{"formula": "bare Pt(111)", "case": "one impact of a neutral 4 eV Xe atom, incident at 45° from the normal, on a line that passes 0.92 Å from Pt at the top and 1.05 Å from Pt at the top, slab at 0 K", "xc": "r2SCAN molecular dynamics", "remark": "one trajectory, not a mean", "Xe projectile depth at deepest penetration (from the topmost host atom, positive downward) [Å]": -2.06, "closest-approach distance r_min of the projectile to any platinum atom [Å]": 2.24, "largest kinetic energy acquired by a recoiling Pt atom of the target [eV]": 0.98}